Computed values

## tetragonal MoRu<sub>3</sub>Ge<sub>2</sub> (P4/mmm)
HSE12s results
elastic stiffness c33: 450.7 GPa
elastic stiffness c44: 62.78 GPa
Poisson's ratio (Voigt–Reuss–Hill average): 0.346
speed of sound (longitudinal, polycrystalline): 6.142 km/s
polycrystalline transverse sound velocity: 2.983 km/s
Debye temperature from elastic constants: 419.0 K

## trigonal GeSn<sub>6</sub>C (P3m1), (0001) biaxial strain, ε<sub>∥</sub> = +2.4%, ε<sub>⊥</sub> = 0
GGA-PBEsol results
DOS near E<sub>F</sub> (about ±0.2 eV): 0.356 states/eV per atom
strain energy: 10.77 meV atom⁻¹
⟨σ<sub>∥</sub>⟩ (tension positive): 2.371 GPa

## Ta2VNi (P4/mmm)
HSE06 hybrid DFT results
cell volume per atom: 14.8 A^3/atom

## tetragonal Zr<sub>3</sub>MoCu<sub>2</sub> (P4/mmm)
GGA-PBEsol results
wavenumber of the lowest-lying optical phonon at the Brillouin zone centre (negative if imaginary): 74.72 cm-1

## Li2Ni3Si (R-3m)
r2SCAN+rVV10 results
DOS near E<sub>F</sub> (about ±0.2 eV): 0.430 states/eV per atom

## W2OF8 (C2/m), +2.4% biaxial strain in the (001) plane
rVV10 results
cell volume per atom: 16.3 A^3/atom

## tetragonal ZrAuZn<sub>2</sub> (P4/mmm)
optB88-vdW results
DOS near E<sub>F</sub> (about ±0.2 eV): 0.805 states/eV per atom
average electron speed at the Fermi level: 4.371 10⁵ m/s

## orthorhombic LiGaSSe (I2<sub>1</sub>2<sub>1</sub>2<sub>1</sub>), (010) biaxial strain, ε<sub>∥</sub> = -3%, ε<sub>⊥</sub> = 0
HSE06+BSE results
589 nm refractive index with excitonic contributions included: 2.572

## rhombohedral HgIn<sub>4</sub>P<sub>4</sub>Se (R3m)
MACE-MPA-0 (machine-learned potential) results
remark: without LO-TO splitting
maximum zone-center phonon frequency (no LO-TO splitting): 326 cm-1

## Ag2CuAl3 (P-3m1)
rSCAN results
cell volume per atom: 15.3 A^3/atom

## orthorhombic HfTaB<sub>4</sub> (Pmmm)
r2SCAN meta-GGA results
computed electronic band gap: 0.00 eV

## orthorhombic Ta<sub>2</sub>NbWMo<sub>2</sub> (Cmmm)
MACE-MPA-0 (machine-learned potential) results
wavenumber of the lowest-lying optical phonon at the Brillouin zone centre (negative if imaginary): 114.4 cm-1

## monoclinic RbNaMgO<sub>2</sub> (C2/c), under biaxial strain of -1.5% in the (001) plane
AM05 results
strain energy: 2.034 meV atom⁻¹
⟨σ<sub>∥</sub>⟩ (tension positive): -1.405 GPa

## monoclinic AgInGa<sub>4</sub>Te<sub>3</sub>SSe<sub>4</sub> (Cm)
r2SCAN+D4 results
remark: doubtful
directional harmonic mean hole mass ⟨1/m<sub>h</sub>*⟩⁻¹: 0.637 mₑ

## rhombohedral Sc<sub>2</sub>YAl<sub>2</sub>N<sub>5</sub> (R3m), under biaxial strain of +1.5% in the (0001) plane
HISS results
computed electronic band gap: 1.76 eV

## monoclinic ordered CaZn<sub>0.5</sub>Cd<sub>1.5</sub>GaAl (C2)
SevenNet-0 (machine-learned potential) results
remark: without LO-TO splitting
maximum zone-center phonon frequency (no LO-TO splitting): 241 cm-1